DFT results

* MoPd₂(100) surface in Cmcm, 12.3 Å thick: r2SCAN density of states within about 0.2 eV of the Fermi energy 0.931 states/eV per atom